Crystal	Space group	System	Method	Remark	Result
RbBS2	R-3c	-	r²SCAN	-	theoretical band gap 3.2 eV
NiIn6Bi2	P-62m	(10-10)-oriented surface, 6.9 Å thick	N12	-	work function 3.8 eV
HfPd5Al	P4/mmm	-	HSEsol	-	elastic constant C33 256.6 GPa; elastic constant C44 84.93 GPa; Poisson's ratio (Hill average) 0.315
TiPtPd	Pnma	neutral Pt vacancy, 24-atom cell, from the pure elements	PET-OMAD-S (machine-learned potential)	-	defect formation energy 2.7 eV
La3BiO3	C2/m	Hf_La (site 1 of 3), 1 out of 18	HSE06	-	theoretical widest gap near the Fermi level 0.764 eV; theoretical gap between filled and empty levels 0.764 eV; net spin moment of the cell 1 μB; largest spin moment on one atom 0.064 μB
Ca2Zn3Ga4Si	C222	Sn substituting for Ga (site 3 of 3), 1 in 12	PBEsol	-	density of states within about 0.4 eV of the Fermi level 0.265 states/eV per atom
Zn2InAl3O8	R-3m	neutral Zn-on-Al antisite, 28-atom cell, from the pure elements	MS-B86bl	doubtful: it includes the strain energy of another functional's geometry	defect formation energy 6.1 eV
Cu2HfSSe2	C2/m	(001) surface, 6.6 Å film	r²SCAN	-	electron affinity 3.8 eV
CdHg4SeS4	P1	-	HSE06	-	theoretical band gap 0.6 eV
SrMgPt2Zn	I-4m2	(100)-oriented surface, 4.2 Å thick	r²SCAN	-	work function 3.3 eV
Pt2PdIn4	R-3m	-	PET-OMAD-S (machine-learned potential)	-	shear modulus (Hill average) 19.44 GPa; Young's modulus (Hill average) 54.87 GPa; elastic constant C11 111.9 GPa; elastic constant C12 99.92 GPa; elastic constant C13 87.44 GPa; elastic constant C33 166.2 GPa
PtAg	R-3m	(10-11)-oriented surface, 4.8 Å thick	r²SCAN	-	work function 5.1 eV